First-principles data

Task: estimate the r²SCAN result for K₂SnBi (Pbcm) (wavelength: 633, thickness: 10).
Answer: smallest eigenvalue of the plasma frequency tensor 0.59 eV, ratio of the second-largest to the largest principal plasma energy 0.17, width of the transparency window above the lowest plasmon 0.00 eV, optical reflectivity at a wavelength of 633 nm 41 %, −ε′/ε″ (633 nm) 0.00 and lightness L* 71